Relaxed structures from a DFT study of these cases:
- bulk polar (Pca21) Hf0.5Zr0.5O2; ordered alloy, stress-free
- bulk fcc Pt; stress-free
- a shorted capacitor of polar (Pca21) Hf0.5Zr0.5O2 (111) between Pt(111) electrodes; 6 cation planes thick, ordered alloy, fcc Pt strained to fit the film, abrupt single-domain model

They can include metastable forms, forms that only their symmetry keeps from distorting, and reference structures, such as a clean host or a free molecule. Many lattices were held, and may come from another functional. Learned potentials proposed many of the starting structures, and made any amorphous part.

A periodic stack of film and electrode (12 Hf, 47 O, 35 Pt and 12 Zr atoms), relaxed in r2SCAN+rVV10 with its third lattice vector free:
106
Lattice="-3.4862 6.227 0 -7.2698 0 0 -2.186 -3.067 29.9563" pbc="T T T"
O -5.573 0.508 0.168
O -5.5 4.587 0.504
O -3.48 1.862 0.72
O -7.369 2.371 0.786
O -9.503 4.173 1.092
O -3.834 5.946 2.009
O -7.093 5.879 2.084
O -5.363 2.825 2.241
Hf -5.415 4.799 2.71
Zr -7.238 1.722 2.777
Hf -3.793 1.645 2.891
Zr -9.089 4.899 2.901
O -5.583 0.649 3.295
O -7.552 3.669 3.386
O -1.863 1.155 3.486
O -3.456 3.811 3.575
O -5.65 4.885 4.754
O -3.982 1.683 4.921
O -7.066 1.78 5.05
O -8.798 5.112 5.092
Zr -1.866 0.767 5.741
Hf -7.303 3.772 5.675
Zr -3.689 3.773 5.725
Hf -5.51 0.729 5.909
O -9.206 2.783 5.874
O -7.484 -0.456 6.3
O -5.419 2.962 6.611
O -3.519 0.018 6.701
O -7.761 3.946 7.654
O -8.568 1.142 7.853
O -3.332 3.798 7.943
O -5.706 0.699 7.961
Hf -7.407 -0.441 8.581
Zr -3.837 -0.448 8.71
O -5.507 4.868 8.683
Zr -5.27 2.809 8.754
Hf -8.998 2.827 8.883
O -3.582 1.597 9.28
O -9.04 4.958 9.638
O -7.035 2.463 9.722
O -7.92 -0.038 10.516
O -4.649 3.327 10.753
O -3.375 -0.409 10.901
O -9.183 2.795 11.008
Hf -3.605 1.628 11.508
O -5.533 0.744 11.566
Zr -7.359 1.657 11.65
Zr -8.721 4.863 11.738
Hf -5.196 4.928 11.873
O -6.972 3.686 12.299
O -9.106 0.814 12.624
O -10.515 4.735 12.698
O -4.247 2.242 13.32
O -4.522 -0.754 13.69
O -6.937 1.681 13.812
O -1.886 -1.283 14.047
O -8.976 2.975 14.41
Hf -7.079 3.734 14.478
Zr -8.678 0.742 14.701
Hf -5.226 0.833 14.668
Zr -10.844 3.748 14.655
O -6.866 -0.398 15.2
O -3.318 1.085 15.411
O -5.391 2.839 15.449
Pt -4.107 -1.739 17.198
Pt -8.783 -0.83 17.445
Pt -6.176 -0.01 17.383
Pt -8.164 1.852 17.355
Pt -10.203 3.623 17.444
Pt -3.486 0.949 17.476
Pt -5.573 2.756 17.507
Pt -5.081 -0.758 19.787
Pt -7.115 1.012 19.83
Pt -4.488 1.91 19.828
Pt -6.528 3.684 19.816
Pt -7.686 -1.651 19.894
Pt -9.735 0.132 19.857
Pt -9.128 2.81 19.863
Pt -4.022 -1.584 22.17
Pt -6.05 0.183 22.235
Pt -10.694 1.092 22.204
Pt -8.062 1.959 22.218
Pt -5.454 2.848 22.206
Pt -8.684 -0.701 22.25
Pt -10.11 3.75 22.261
Pt -2.894 -2.376 24.551
Pt -4.941 -0.585 24.597
Pt -9.57 0.299 24.608
Pt -6.972 1.19 24.596
Pt -11.602 2.078 24.61
Pt -9.004 2.996 24.606
Pt -7.561 -1.49 24.662
Pt -5.747 0.587 26.932
Pt -10.325 1.495 26.94
Pt -3.65 -1.155 26.959
Pt -7.735 2.417 26.967
Pt -12.4 3.285 27.079
Pt -6.279 -2.078 27.191
Pt -8.308 -0.327 27.191
O -5.773 0.665 28.99
O -10.208 1.374 29.012
O -3.79 -2.447 29.547
Hf -3.964 -0.357 29.632
Zr -7.537 -0.489 29.885
Hf -5.677 2.528 29.893
Zr -9.18 2.935 29.86
